Simulation summary

titanium vanadium molybdenum nitride Ti2VMo5N4 (Pmm2), neutral Ti antisite on the Mo site (site 1 of 5), 24-atom cell by GGA-PBEsol → density of states within about 0.4 eV of the Fermi energy 0.560 states/eV per atom